Computed values

r2SCAN+rVV10 predicts that the reaction HfI4 → HfI3* + I* at a full inhibitor layer of aniline (bound by aniline → C6H6N* + ½ H2; 2.7 per nm²) on bare W(110) (1.48 nm² cell) (remark: not checked against measurements) has a reaction energy from the separated reactants to the adsorbed products of -1.71 eV. r2SCAN+rVV10 gives the reaction Mo(CO)6 → Mo(CO)5* + CO* at a full inhibitor layer of iodoethane (bound by EtI → C2H5* + I*; 1.7 per nm²) on clean TiN(100) surface (1.78 nm² supercell) (remark: not checked against measurements; the inhibitors move aside, over an unknown barrier) a TS energy relative to separated reactants of -0.45 eV and an ETS(inhibited) − ETS(uninhibited), each at its best site of 0.64 eV. transition-state theory on r2SCAN+rVV10 gives the reaction [C4H11O3P]* + Ru(tmm)(CO)3 → [C4H11O3P]Ru(tmm)(CO)2* + CO (Ru(tmm)(CO)3 = tricarbonyl(trimethylenemethane)ruthenium) at a full inhibitor layer of butylphosphonic acid (bound by BuPO3H2 + OH* → PC4H10O3* + H2O; 3.8 per nm²), less one molecule per cell, on disordered RuO2 on Ru(0001) with an OH density of 3.8 nm⁻² (ruthenium native-oxide model) (1.57 nm² supercell, gas pressure 10 Pa) (remark: not checked against measurements; an unconfirmed saddle; its electronic state is in doubt; one patch of a glass that a learned potential made; the reference layer relaxed to a lower form; with estimated vibrations) a log10 of the fraction of impinging molecules that react at 250 °C of -17.0. transition-state theory on optB88-vdW//r2SCAN+rVV10 predicts that the reaction O-H* + Ru(EtCp)(dmpd) → O-Ru(EtCp)* + Hdmpd (Ru(EtCp)(dmpd) = (2,4-dimethylpentadienyl)(ethylcyclopentadienyl)ruthenium) on a-MoO3 with 4.1 OH/nm² (Mo native oxide model) (1.46 nm² supercell, gas pressure 10 Pa) (remark: r2SCAN+rVV10 missed its lab check on sticking probabilities; an electron probably moves on adsorption; an upper limit; from a constrained structure, not a true saddle; its electronic state is in doubt; one patch of a glass that a learned potential made; the adsorbed molecule is an ion; with estimated vibrations) has an Arrhenius activation energy of the reaction from the adsorbed state at 250 °C of 0.87 eV and a log10(k/s⁻¹) from the adsorbed state at 250 °C of 3.5. rev-vdW-DF2//r2SCAN+rVV10 gives the reaction HfCl4 → HfCl4* (between the inhibitors) at a full inhibitor layer of (dimethylamino)trimethylsilane (bound by SiMe3(NMe2) → SiC5H14N* + ½ H2; 2.2 per nm²) on bare ruthenium(10-10) (0.92 nm² supercell) (remark: not checked against measurements; its electronic state is in doubt; r2SCAN+rVV10's magnetism here may be an artefact) a reaction energy from the separated reactants to the adsorbed products of -2.09 eV. transition-state theory on optB88-vdW//r2SCAN+rVV10 gives the reaction MoOF3* + H2 → MoHOF2* + HF on amorphous HfO2 with 6.7 OH nm⁻² after the reaction O-H* + MoOF4 → O-MoOF3* + HF (1.19 nm² supercell, gas pressure 10 Pa) (remark: not checked against measurements; one patch of a glass that a learned potential made; the precursor's own reaction is doubtful; with estimated vibrations) a kB T² d ln k_des/dT for the gaseous product at 250 °C of 0.52 eV and a log10(k_des/s⁻¹) of the gaseous product at 250 °C of 11.2. optB88-vdW//r2SCAN+rVV10 gives the reaction Ru(EtCp)2 → C14H17Ru* + H* (by C-H scission; Ru(EtCp)2 = bis(ethylcyclopentadienyl)ruthenium) at a full inhibitor layer of butanoic acid (bound by nPrCOOH → C4H7O2* + ½ H2; 6.1 per nm²) on bare copper(111) (1.48 nm² supercell) (remark: not checked against measurements; a surface atom is drawn up, over an unknown barrier; from a constrained structure, not a true saddle) a TS energy relative to separated reactants of 3.29 eV, an activation energy from the adsorbed state of 3.96 eV and an ETS(inhibited) − ETS(uninhibited), each at its best site of 3.12 eV. transition-state theory on HSE06-D3(BJ)//r2SCAN+rVV10 predicts that bis(ethylcyclopentadienyl)ruthenium adsorbed on a full inhibitor layer of phenylphosphonic acid (bound by PhPO3H2 + OH* → PC6H6O3* + H2O; 3.4 per nm²), less one molecule per cell, on a-SiO2 with a surface OH coverage of 4.1 per nm² (1.45 nm² supercell, gas pressure 10 Pa) (remark: not checked against measurements; one patch of a glass that a learned potential made; the slab has a lower form; with estimated vibrations) has a lg θeq for molecular adsorption at 250 °C, with no reactions considered of -7.3. transition-state theory on rev-vdW-DF2//r2SCAN+rVV10 gives MoF6 adsorbed on a full inhibitor layer of acetic acid (bound by AcOH → C2H3O* + O* + ½ H2; 3.9 per nm²) on bare molybdenum(110) (1.54 nm² supercell, gas pressure 10 Pa) (remark: not checked against measurements; the adsorbed precursor is ionized, so this holds only at about one per cell; with estimated vibrations) a lg θeq for molecular adsorption at 400 °C, with no reactions considered of -5.1.